Simulation summary

Q: What does DFT-LDA give for HfO2 (polar orthorhombic Pca2₁) doped with Na on 6.25% of the cation sublattice and charge-balanced by vacancies on 4.69% of O sites (stress-free, one quasi-random Hf30Na2O61 cell) (remark: not checked against measurements)?
A: The lattice constant a is 5.145 Å, the lattice constant b is 4.996 Å and the lattice constant c is 5.040 Å.

Q: What does ωB97X-D3(BJ) give for the transition state for the gas-phase ligand-exchange reaction SiH2ClCH3 + Al(CH3)3 → SiH2(CH3)2 + Al(CH3)2Cl (singlet path)?
A: The magnitude of the imaginary frequency is 288 cm-1, the Si-Al distance (additional bond between the two reactants) is 2.84 Å, the Si-Al Mayer bond order (additional bond between the two reactants) is 0.15 and the total Hirshfeld charge on the first reactant's atoms is 0.05 e.

Q: What does detailed balance with unit sticking on optB88-vdW//rev-vdW-DF2 give for adsorbed H2 on Rh(100) (remark: the same calculation in rev-vdW-DF2 missed its lab check on binding energies; some starts fell apart, so it may be short-lived)?
A: The log10 of the desorption rate constant in s⁻¹ (200 °C) is 11.1, the log10 of the desorption rate constant in s⁻¹ (300 °C) is 11.1 and the log10 of the desorption rate constant in s⁻¹ (400 °C) is 11.1.

Task: estimate the r²SCAN result for a Zn atom (bonded to 4 O; 2.42 Å from the defect) (the lower in coupling of 2 such) at interstitial H (charge +1; as a hydroxyl; nearest metals Ga at 2.2 Å, Zn at 2.4 Å, Zn at 2.4 Å, Zn at 2.5 Å and In at 2.7 Å) in a-InGaZnO4 obtained at a quenching rate of 3 K ps⁻¹ (remark: such values missed their lab check; a learned potential made the glass).
Answer: quadrupole coupling C_Q of ⁶⁷Zn -25.7 MHz and field-gradient asymmetry η 0.17

Q: What does RPBE//rev-vdW-DF2 give for the surface reaction Mo((CH3)3CN)2(N(CH3)2)2* -> Mo((CH3)3CN)(N(CH3)2)2* + (CH3)3CN* on CO/Mo(110) at 4.6 CO per nm² (1.75 nm² cell)?
A: The activation barrier from the adsorbed reactant is 0.68 eV and the energy of the transition state less that on the clean surface, both relative to the gas is 0.76 eV.

Q: What does r2SCAN on HSE06 geometries give for a silicon-for-gallium substitution paired with a titanium-for-gallium substitution in beta-Ga2O3 [C2/m, no. 12] (charge +1, spin 1/2, on the Ga site with 4 O at a mean 1.84 Å and the Ga site with 6 O at a mean 2.00 Å, about Cs symmetry, nucleus: Si with 4 O at 1.64 to 1.65 Å, part of the defect, 3.31 Å from the atom with the most spin) (remark: the isotropic part lacks core polarization)?
A: The isotropic ²⁹Si hyperfine coupling a is -1.47 MHz and the axial ²⁹Si hyperfine coupling b (A∥ = a + 2b) is -0.41 MHz.

Q: What does r²SCAN give for SiGe (F-43m) with Mn on 6.25% of the Si sites (1.5×10²¹ cm⁻³) (ordered alloy, periodic array of neutral dopants, at the undoped r2SCAN lattice, no spin-orbit coupling) (remark: not checked against measurements; its carriers are neither clearly free nor bound; the valence band edge is ill-defined)?
A: The shift on doping of the lowest level into which the valence band edge splits (majority spin) is -0.606 eV, the spectral weight of the lowest level into which the valence band edge splits (majority spin) is 39 %, the shift on doping of the second-lowest level into which the valence band edge splits (majority spin) is 0.782 eV and the spectral weight of the second-lowest level into which the valence band edge splits (majority spin) is 55 %.

Task: estimate the GGA-PBEsol result for the band of the O-H stretch of OH bonded to Si (2 modes per cell) at the reacting site before the step O-H* + HfCl4 → O-HfCl3* + HCl on α-cristobalite SiO2(101) with 2.4 OSiMe3 and 2.4 OH per nm² (1.6 nm² cell) (remark: not checked against measurements; one of several forms of this termination; rough, from few k-points).
Answer: infrared intensity (per cell, summed over both in-plane directions) 400 km/mol

Q: What does optB88-vdW//rev-vdW-DF2 give for the surface reaction cyclo[CH2CH2CH2CH2CH2CH]* → cyclo[CH2CH2CH2CH2CHCH]* + H* over the Si-terminated (110) plane of Mo5Si3 (remark: the same calculation in rev-vdW-DF2 missed its lab check; the barrier may be too low, as DFT didn't follow the whole path)?
A: The activation barrier from the adsorbed reactant is 1.18 eV.

Q: What does RPBE on rescaled rev-vdW-DF2 geometries give for Ir in place of one Si atom in the top plane of the Si-terminated NbSi2(10-12) surface (Ir relaxes off the site) (remark: the same calculation in rev-vdW-DF2 missed its lab check on pure metals)?
A: The substitution energy (Ir taken from solid Ir, Si returned to solid Si) is 1.21 eV and the segregation energy (from the like site 4.1 Å deep, negative if this site is favored) is -0.16 eV.

Task: estimate the r2SCAN+rVV10//rev-vdW-DF2 result for the reaction Ir(C2H4)2(acac)* → Ir(CH3C(O)CC(CH3)O)(C2H4)2* + H* on Ir(111) precovered with 5.0 C2H5 per nm² (1.61 nm² cell, acac: acetylacetonate) (remark: the same calculation in rev-vdW-DF2 missed its lab check on clean surfaces' barriers; the barrier may be far too high, as the top wasn't joined to the reactant; any barrier to entering the layer is left out; no saddle, as the path falls straight to the products).
Answer: energy of the proposed path's top relative to the gas-phase reactant 1.04 eV

Task: estimate the GGA-PBEsol result for CoSi [P213] (B20 structure, in shear on (001) along [110], other stresses relaxed) (remark: the same calculation in r2SCAN missed its lab check).
Answer: ideal shear strength (first peak of the true stress) 22.3 GPa

Q: What does r2SCAN on HSE06 geometries give for Ca on Al's site next to Si on Al's site in alpha-Al2O3 [R-3c] (charge +1, spin 1/2, about C1 symmetry, nucleus: Al with 6 O at 1.85 to 1.99 Å, 1.87 Å from the atom with the most spin) (remark: the isotropic part lacks core polarization)?
A: The isotropic ²⁷Al hyperfine coupling a is -11.6 MHz and the axial ²⁷Al hyperfine coupling b (A∥ = a + 2b) is 0.65 MHz.

Task: estimate the r²SCAN result for a silicon-for-carbon substitution in AlTa2C [P6_3/mmc, no. 194] (remark: not checked against measurements).
Answer: solution energy (against bulk Si and diamond) 4.16 eV

Q: What does r2SCAN + Boltzmann transport give for Au2Ca [Imma, no. 74] (remark: this method missed its lab check)?
A: The phonon-limited resistivity at 373 K (along a) is 12.4 μΩ cm, the phonon-limited resistivity at 373 K (along b) is 22.6 μΩ cm, the phonon-limited resistivity at 373 K (along c) is 15.4 μΩ cm and the phonon-limited resistivity at 373 K (averaged over directions) is 15.8 μΩ cm.

Task: estimate the r²SCAN result for an O atom (neighbours Zn at 1.91 Å (which has 4 O), Zn at 1.93 Å (4 O), Zn at 1.96 Å (3 O), Zn at 2.01 Å (4 O); 5.97 Å from the defect) at an O vacancy holding one H (charge 0; as H on metal; the missing O was bonded to 4 Zn; nearest metals Zn at 1.9 Å, Zn at 2.1 Å, Zn at 2.1 Å, Zn at 2.7 Å and Zn at 3.3 Å) in amorphous In-Zn mixed oxide with a molar In-to-Zn ratio of 1:3 (remark: not checked against measurements; a learned potential made the glass; the structure isn't a minimum in HSE06; it may ionize in a larger cell; this form is never the stable one in HSE06).
Answer: isotropic ¹⁷O hyperfine coupling -31.0 MHz, principal ¹⁷O hyperfine value (smallest in size) -24.7 MHz, principal ¹⁷O hyperfine value (middle in size) -25.1 MHz and principal ¹⁷O hyperfine value (largest in size) -43.1 MHz

Q: What does DD-r2SCAN give for vanadium (V, which isn't a vacancy) on Mg's site in MgO [Fm-3m] (net spin 2 μB at charge +1 and 3 μB at charge 0) (remark: such values missed their lab check)?
A: The relaxation energy (charge +1, from the geometry of charge 0) is 1.36 eV, the Huang Rhys factor (charge +1, from the geometry of charge 0) is 16, the effective phonon energy (charge +1, along the +1/0 configuration coordinate) is 81 meV, the relaxation energy (charge 0, from the geometry of charge +1) is 1.38 eV, the Huang Rhys factor (charge 0, from the geometry of charge +1) is 17 and the effective phonon energy (charge 0, along the +1/0 configuration coordinate) is 80 meV.

Task: estimate the r²SCAN result for an O atom (bonded to 4 In; 2.95 Å from the defect) at an O vacancy (charge 0; the missing O was bonded to 3 In and 1 Zn; nearest metals In at 1.2 Å, In at 2.2 Å, In at 2.4 Å, Zn at 2.6 Å and In at 3.6 Å) in amorphous In-Zn mixed oxide with a molar In-to-Zn ratio of 2:1 (remark: not checked against measurements; a learned potential made the glass; it may ionize in a larger cell; with the core hole its sign may differ).
Answer: initial-state O 1s binding-energy shift (relative to its element's mean in the defect-free film) 0.03 eV and initial-state O 1s binding-energy shift (relative to the same atom without the defect) 0.11 eV

Q: What does r2SCAN + T-matrix give for a hafnium-for-beryllium substitution in wurtzite BeO [P6_3mc, no. 186] (charge +2) (remark: not checked against measurements; the defect's scattering is probably a little low; a charged defect's resonance can depend on the cell's size; rough, as an atom is too loosely held to be harmonic)?
A: The lowest resonant phonon-scattering frequency (sharp or broad, from the scattering phase shifts) is 1.6 THz.

Q: What does HSE06 (partly with r2SCAN force constants) + T-matrix and Boltzmann transport give for the oxygen monovacancy (V_O) in baddeleyite (ZrO2) (threefold O site, charge +2, no free-carrier scattering, 1e20 defects/cm³, axes a < b < c) (remark: the same calculation in r2SCAN missed its lab check on dopants that give free carriers; the defect's scattering is probably a little low; the host's anharmonic force constants fit less well than usual; a lower structure may have been missed; this charge state may not be the stable one)?
A: The lattice thermal conductivity at 300 K (along b) is 9.66 W/(m K).

Task: estimate the transition-state theory with Eckart tunneling on ωB97M-V//ωB97X-D3(BJ) result for the gas-phase protolysis SiFI3 + HI → SiI4 + HF (remark: this method missed its lab check on rates).
Answer: log10 of the rate constant in cm³ molecule⁻¹ s⁻¹ (100 °C, high-pressure limit) -39.9, log10 of the rate constant in cm³ molecule⁻¹ s⁻¹ (200 °C, high-pressure limit) -34.2, log10 of the rate constant in cm³ molecule⁻¹ s⁻¹ (300 °C, high-pressure limit) -30.6 and log10 of the rate constant in cm³ molecule⁻¹ s⁻¹ (400 °C, high-pressure limit) -28.0

Q: What does r²SCAN give for an added fluorine atom in amorphous W64B20N16 (in one cell, at the highest saddle of the easiest endless path, with nearby atoms B 1.95, W 2.01, W 2.10 Å away, without zero-point energy) (remark: not checked against measurements; a site's energy may be too low, if the glass itself settled; a most stable site has a host atom moved to another place, and a lower one may have been missed; one hop may have a higher saddle; for H in metallic glasses such barriers are mostly above the measured ones; a learned potential made the glass)?
A: The activation energy of diffusion is 4.01 eV.

Task: estimate the PBE0-D3(BJ)//ωB97X-D3(BJ) result for the reactant complex of the gas-phase abstraction In(CH3)3 + O → In(CH2)(CH3)2 + OH (triplet) (remark: not checked against measurements).
Answer: enthalpy at 298 K relative to the separated reactants -102.9 kJ/mol

Q: What does rev-vdW-DF2 give for an ordered monolayer of the thiol C4H10S (R-SH → RS* + H*, R = butyl, H* on a surface anion) on bare GaN(10-10) (2.43 molecules per nm², 2 per cell) (remark: not checked against measurements)?
A: The reaction energy per molecule (from the uncoated surface and the gas, negative if favourable) is -3.00 eV and the reaction energy per area (from the uncoated surface and the gas, negative if favourable) is -7.3 eV/nm².

Task: estimate the binary-encounter-Bethe (BEB) theory on Hartree-Fock orbitals with an ωB97M-V threshold result for gaseous Hf(NMe2)3(SMe) (name: tris(dimethylamido)(methanethiolato)hafnium) (remark: not checked against measurements).
Answer: total electron-impact ionization cross section at 8 eV 0.0275 Å², total electron-impact ionization cross section at 10 eV 0.786 Å², total electron-impact ionization cross section at 12 eV 2.43 Å², total electron-impact ionization cross section at 15 eV 5.51 Å², total electron-impact ionization cross section at 20 eV 12.6 Å² and total electron-impact ionization cross section at 30 eV 23.2 Å²

Q: What does HSE give for ruthenium in an interstitial position in 4H-SiC (4H polytype, charge -1, spin 1/2, about C1 symmetry, nucleus: Si with 4 C at 1.86 to 2.00 Å and 1 Ru at 2.29 Å, 2.29 Å from the atom with the most spin)?
A: The net spin on the atom (in its Voronoi cell) is 0.004 electrons, the net s spin on the atom (in its PAW sphere) is -0.002 electrons, the net p spin on the atom (in its PAW sphere) is -0.005 electrons and the net d spin on the atom (in its PAW sphere) is 0.004 electrons.

Q: What does HISS give for a Ga dangling bond (backed by three N) near the interface of SiO2 on the polar faces of GaN (0.7 Å into the GaN from interface 1, the Ga face, (0001), of GaN against SiO2, total charge 0, reaction: Ga• + HCl → Ga-Cl + H) (remark: one path at one site in one model; the released atom ends up bonded, not free; an end point may not be fully relaxed; more than one step, with one saddle converged; the path dips below its start; not checked against measurements)?
A: The forward barrier is 0.92 eV.

Q: What does HSE06 on r2SCAN geometries give for an O atom (bonded to 2 Ga and 1 Zn; 2.82 Å from the defect) at an O vacancy holding one H (charge +1; as H on metal; the missing O was bonded to 1 In, 1 Ga and 1 Zn; nearest metals Ga at 1.8 Å, Zn at 2.3 Å, In at 2.6 Å, Ga at 3.2 Å and Zn at 3.3 Å) in a-InGaZnO (In:Ga:Zn = 1:2:1) (remark: such values missed their lab check; a learned potential made the glass; the sign means little, as η is near 1)?
A: The quadrupole coupling C_Q of ¹⁷O is -4.17 MHz.

Q: What does PBE0-D3(BJ)/SMD//B3LYP-D4 give for the oxidation by H2O2(aq) combined with H3O⁺ of the indium-arsenic bond in the In(OH)2(H2O)-AsH2 cluster used to model InAs (3 further explicit waters, etchant at 1 mol/L, its parts already together, multistep oxidation) (remark: this method missed its lab check; includes the metal's uptake of water; the metal may hold too few waters)?
A: The Gibbs energy of the reactant complex relative to the separated reactants (25 °C) is -56.2 kJ/mol, the Gibbs energy of the first transition state relative to the separated reactants (As-O forms and O-O breaks, 25 °C) is 30.5 kJ/mol, the Gibbs energy of the second transition state relative to the separated reactants (In-O forms, 25 °C) is -307.6 kJ/mol and the Gibbs energy of the second intermediate relative to the separated reactants (with the bond whole and a new group other than water on the metal after the oxidant has split, 25 °C) is -320.7 kJ/mol.

Q: What does LC-ωPBE-D3(BJ)/SMD//B3LYP-D4 give for the oxidation of the Si-H bond in the SiGe cluster model SiH(GeH3)(OH)-H by aqueous peracetic acid (3 further explicit waters, etchant at 1 mol/L, multistep oxidation) (remark: this method missed its lab check)?
A: The Gibbs energy of the reactant complex relative to the separated reactants (25 °C) is 16.4 kJ/mol, the Gibbs energy of the first intermediate relative to the separated reactants (adduct, 25 °C) is 68.4 kJ/mol, the Gibbs energy of the second intermediate relative to the separated reactants (adduct, 25 °C) is 35.1 kJ/mol, the Gibbs energy of the third transition state relative to the separated reactants (H-O forms, Si-H breaks, O-O breaks and 3 H transfers, 25 °C) is 123.4 kJ/mol and the Gibbs energy of the product complex relative to the separated reactants (25 °C) is -433.4 kJ/mol.

Task: estimate the r2SCAN+rVV10 result for tetragonal P42/nmc Hf0.5Zr0.5O2 with Ho substituting 12.5% of the cation sites and charge-compensating vacancies on 3.12% of the O sites (stress-free, one quasi-random Hf14Zr14Ho4O62 cell).
Answer: mean Bader charge of Ho 2.23 e, mean Bader charge of Hf 2.73 e, mean Bader charge of Zr 2.69 e and mean Bader charge of O -1.37 e

Q: What does r2SCAN-D4//ωB97X-D3(BJ) give for the product complex of the gas-phase ligand exchange Ru(acac)2(CO)2 + SiH(CH3)3 → RuH(acac)(CO)2 + Si(CH3)3(OC(CH3)(CHC(CH3)(O))) (singlet; acac: acetylacetonate) (remark: not checked against measurements)?
A: The enthalpy at 298 K relative to the separated reactants is -24.6 kJ/mol.